We ran HSE06 hybrid DFT on the hafnium-calcium pair (Hf_Al–Ca_Al) in alpha-Al2O3 (charge +1, spin 1/2, about C1 symmetry, nucleus: Al with 6 O at 1.79 to 2.18 Å, 2.18 Å from the atom with the most spin) (remark: the isotropic part lacks core polarization) and found that its isotropic hyperfine parameter a for ²⁷Al is -22.9 MHz and its axial part b of the aluminum-27 hyperfine interaction (A∥ = A_iso + 2b) is 0.50 MHz.
When Zr on Al's site in wurtzite AlN in P63mc (charge 0, spin 1/2, about Cs symmetry, nucleus: Al with 4 N at 1.87 to 1.91 Å, 3.3 Å from the atom with the most spin) is calculated with PBEsol on HSE06 geometries (remark: the isotropic part lacks core polarization), the isotropic hyperfine parameter a for ²⁷Al is 20.9 MHz and the axial part b of the aluminum-27 hyperfine interaction (A∥ = A_iso + 2b) is 1.58 MHz.
We ran PBEsol on HSE06 geometries on the nitrogen-aluminum pair (N_O–Al_In) in bixbyite In2O3 (charge +2, spin 1/2, on the In site with 6 O at a mean 2.19 Å, about C1 symmetry, nucleus: Al with 4 O at 1.85 to 1.96 Å and 1 N at 1.91 Å, part of the defect, 1.91 Å from the atom with the most spin) (remark: the isotropic part lacks core polarization) and found that its isotropic hyperfine parameter a for ²⁷Al is -16.4 MHz and its axial part b of the aluminum-27 hyperfine interaction (A∥ = A_iso + 2b) is 1.48 MHz.
When the silicon-aluminum pair (Si_Hf–Al_Hf) in ferroelectric orthorhombic HfO2 (charge 0, spin 1/2, about C1 symmetry, nucleus: Al with 5 O at 1.86 to 1.95 Å, part of the defect, 1.95 Å from the atom with the most spin) is calculated with DD-PBE0 on HSE06 geometries (remark: a lower, rearranged state exists; the electron may be partly the host's own; the isotropic part lacks core polarization), the isotropic hyperfine parameter a for ²⁷Al is -25.9 MHz and the axial part b of the aluminum-27 hyperfine interaction (A∥ = A_iso + 2b) is 0.83 MHz.